Simulation summary

Crystal, Symmetry, Case, Method, Remark, Result
trigonal Mo1 N2 Ta3, "P3m1, #156", -, optPBE-vdW, -, formation enthalpy -0.68 eV atom⁻¹
trigonal Cd3 Hg5 S6 Se2, "P3m1, #156", -, sX-LDA, -, calculated electronic band gap 0.20 eV
trigonal Ag1 In2 Sn2, "P-3m1, #164", -, optB88-vdW, -, formation enthalpy 0.09 eV atom⁻¹
Ta3MoGeP3, Amm2, -, r2SCAN meta-GGA, -, formation enthalpy -0.72 eV atom⁻¹
trigonal S2 Te1, "P-3m1, #164", +3% biaxial strain in the (0001) plane, r2SCAN+D3(BJ), -, average volume per atom 25.1 Å^3/atom
PtPdCo4, F-43m, -, HSE06 hybrid DFT, "doubtful: the run may have ended in a false, metastable or unconverged electronic or spin state", net magnetic moment μ 1.44 μ_B/atom
tetragonal Al3 In1 La1, "I4mm, #107", -, HSE06 hybrid DFT, without LO-TO splitting, maximum zone-center phonon frequency (no LO-TO splitting) 334 cm-1
wurtzite CdSe, -, -, GGA-PBEsol, without LO-TO splitting, maximum zone-center phonon frequency (no LO-TO splitting) 185 cm-1
tetragonal Ge1 Sn3, "I-42d, #122", -, DFT-LDA, -, DOS within ~0.2 eV of E_F 0.023 states/eV per atom
cubic Ge1 Mg1 Zn1, "F-43m, #216", -, GAM, -, Debye temperature from elastic constants 246.4 K
tetragonal Cu1 Sc1 Se2, "I-42d, #122", -, r2SCAN+SOC, -, effective mass of electrons 1.09 m₀
triclinic Ba4 Bi1 O10 P3, "P1, #1", -, r2SCAN meta-GGA, without LO-TO splitting, maximum zone-center phonon frequency (no LO-TO splitting) 927 cm-1